Pt (001) on top of rutile-structured ZnF2 (100) / r2SCAN+rVV10 with HSE06 band edges / electron barrier 2.24 eV
R-3m CdCl2(0001) on Cm AlGa3N4(010) [wurtzite (11-20)] / r2SCAN+rVV10 with HSE06 band edges / valence offset (film less substrate) -2.32 eV / conduction offset (film less substrate) -1.19 eV